According to r²SCAN+rVV10, SrPb3I8 (R-3m) has a mean Bader charge on strontium atoms of 1.53 e, a mean Bader charge on lead atoms of 1.00 e and a mean Bader charge on iodine atoms of -0.57 e.

At the r2SCAN meta-GGA level, Co2NiPd (P4/nmm) shows a mean Bader charge on cobalt atoms of 0.19 e, a mean Bader charge on nickel atoms of -0.16 e and a mean Bader charge on palladium atoms of -0.21 e.

According to r²SCAN+rVV10, C30H22N2S6 (P-1) has a mean Bader charge on carbon atoms of 0.00 e, a mean Bader charge on hydrogen atoms of 0.05 e, a mean Bader charge on nitrogen atoms of -1.28 e and a mean Bader charge on sulfur atoms of 0.26 e.

According to r2SCAN meta-GGA, La7Pd2Ag2 (Imm2) has a mean Bader charge on lanthanum atoms of 0.96 e, a mean Bader charge on palladium atoms of -1.88 e and a mean Bader charge on silver atoms of -1.49 e.

At the r²SCAN+rVV10 level, ordered SnTe0.8Se0.2 (I4/mmm) shows a mean Bader charge on tin atoms of 0.73 e, a mean Bader charge on tellurium atoms of -0.68 e and a mean Bader charge on selenium atoms of -0.91 e.

At the r2SCAN meta-GGA level, VCo8 (I4/mmm) shows a mean Bader charge on vanadium atoms of 1.03 e and a mean Bader charge on cobalt atoms of -0.13 e.

At the r²SCAN+U+rVV10 level, NaMnInCl4 (P21/m) shows a mean Bader charge on sodium atoms of 0.89 e, a mean Bader charge on manganese atoms of 1.38 e, a mean Bader charge on indium atoms of 0.83 e and a mean Bader charge on chlorine atoms of -0.77 e.

According to r2SCAN meta-GGA, L12 YbTl3 has a mean Bader charge on ytterbium atoms of 1.34 e and a mean Bader charge on thallium atoms of -0.45 e.

At the r2SCAN meta-GGA level, RhPd5Au6 (Immm) shows a mean Bader charge on rhodium atoms of 0.22 e, a mean Bader charge on palladium atoms of 0.06 e and a mean Bader charge on gold atoms of -0.09 e.

At the r2SCAN meta-GGA level, Y3Rh4Zn4 (Immm) shows a mean Bader charge on yttrium atoms of 1.72 e, a mean Bader charge on rhodium atoms of -1.30 e and a mean Bader charge on zinc atoms of 0.01 e.

At the r2SCAN meta-GGA level, CaMg5Ag6 (Immm) shows a mean Bader charge on calcium atoms of 1.34 e, a mean Bader charge on magnesium atoms of 1.52 e and a mean Bader charge on silver atoms of -1.49 e.

At the r2SCAN meta-GGA level, AgInGaSn (Pmm2) shows a mean Bader charge on silver atoms of -0.28 e, a mean Bader charge on indium atoms of 0.17 e, a mean Bader charge on gallium atoms of 0.11 e and a mean Bader charge on tin atoms of -0.01 e.

At the r2SCAN meta-GGA level, HoAuSn (P63mc) shows a mean Bader charge on holmium atoms of 1.62 e, a mean Bader charge on gold atoms of -1.36 e and a mean Bader charge on tin atoms of -0.26 e.

According to r²SCAN+rVV10, BaSrAuBi (F-43m) has a mean Bader charge on barium atoms of 1.25 e, a mean Bader charge on strontium atoms of 1.40 e, a mean Bader charge on gold atoms of -1.10 e and a mean Bader charge on bismuth atoms of -1.55 e.

At the r²SCAN+rVV10 level, Th2Al2Se (R-3m) shows a mean Bader charge on thorium atoms of 1.53 e and a mean Bader charge on selenium atoms of -1.45 e.

According to r2SCAN meta-GGA, CaFeBN (P4/nmm) has a mean Bader charge on calcium atoms of 1.47 e, a mean Bader charge on iron atoms of 0.14 e, a mean Bader charge on boron atoms of 0.49 e and a mean Bader charge on nitrogen atoms of -2.10 e.

At the r2SCAN meta-GGA level, Mo4SnGeC2 (P-6m2) shows a mean Bader charge on molybdenum atoms of 0.93 e, a mean Bader charge on tin atoms of -0.23 e, a mean Bader charge on germanium atoms of -0.52 e and a mean Bader charge on carbon atoms of -1.49 e.

According to r2SCAN meta-GGA, ScTi2Ni2 (P4/mbm) has a mean Bader charge on scandium atoms of 1.20 e, a mean Bader charge on titanium atoms of 1.13 e and a mean Bader charge on nickel atoms of -1.73 e.

According to r2SCAN meta-GGA, TiRuSb (Pnma) has a mean Bader charge on titanium atoms of 1.35 e, a mean Bader charge on ruthenium atoms of -0.87 e and a mean Bader charge on antimony atoms of -0.48 e.

According to r2SCAN meta-GGA, Ba3CaPb2O6 (P-3m1) has a mean Bader charge on barium atoms of 1.53 e, a mean Bader charge on calcium atoms of 1.56 e, a mean Bader charge on lead atoms of 1.00 e and a mean Bader charge on oxygen atoms of -1.36 e.

At the r2SCAN meta-GGA level, Ag5Se2F2 (C2/m) shows a mean Bader charge on silver atoms of 0.47 e, a mean Bader charge on selenium atoms of -0.42 e and a mean Bader charge on fluorine atoms of -0.76 e.

At the r2SCAN meta-GGA level, TmRhB4 (Pbam) shows a mean Bader charge on thulium atoms of 1.78 e, a mean Bader charge on rhodium atoms of -0.15 e and a mean Bader charge on boron atoms of -0.41 e.

At the r2SCAN meta-GGA level, BaSr2PbO5 (Immm) shows a mean Bader charge on barium atoms of 1.58 e, a mean Bader charge on strontium atoms of 1.57 e, a mean Bader charge on lead atoms of 2.08 e and a mean Bader charge on oxygen atoms of -1.36 e.

At the r2SCAN meta-GGA level, CaCuGa (Imm2) shows a mean Bader charge on calcium atoms of 1.35 e, a mean Bader charge on copper atoms of -0.73 e and a mean Bader charge on gallium atoms of -0.62 e.

According to r2SCAN meta-GGA, Sc3Zr2In (Pmc21) has a mean Bader charge on scandium atoms of 1.12 e, a mean Bader charge on zirconium atoms of -0.76 e and a mean Bader charge on indium atoms of -1.83 e.

At the r²SCAN+rVV10 level, C15H12Cl2O2 (P-1) shows a mean Bader charge on carbon atoms of 0.11 e, a mean Bader charge on hydrogen atoms of 0.11 e, a mean Bader charge on oxygen atoms of -1.24 e and a mean Bader charge on chlorine atoms of -0.26 e.

According to r2SCAN meta-GGA, BiMgRuO6 (P-31c) has a mean Bader charge on bismuth atoms of 2.52 e, a mean Bader charge on magnesium atoms of 1.78 e, a mean Bader charge on ruthenium atoms of 2.15 e and a mean Bader charge on oxygen atoms of -1.08 e.

According to r2SCAN meta-GGA, SrNbVO6 (P3) has a mean Bader charge on strontium atoms of 1.71 e, a mean Bader charge on niobium atoms of 2.80 e, a mean Bader charge on vanadium atoms of 2.34 e and a mean Bader charge on oxygen atoms of -1.14 e.

According to r²SCAN+rVV10, C4H8N4 (P21/c) has a mean Bader charge on carbon atoms of 0.52 e, a mean Bader charge on hydrogen atoms of 0.16 e and a mean Bader charge on nitrogen atoms of -0.84 e.

At the r2SCAN meta-GGA level, CaRh4As12 (Im-3) shows a mean Bader charge on calcium atoms of 1.44 e, a mean Bader charge on rhodium atoms of -0.17 e and a mean Bader charge on arsenic atoms of -0.06 e.

According to r²SCAN+rVV10, Cs2KTbCl6 (Fm-3m) has a mean Bader charge on cesium atoms of 0.90 e, a mean Bader charge on potassium atoms of 0.84 e, a mean Bader charge on terbium atoms of 2.12 e and a mean Bader charge on chlorine atoms of -0.79 e.

According to r2SCAN meta-GGA, Er5Mg24 (I-43m) has a mean Bader charge on erbium atoms of 0.82 e.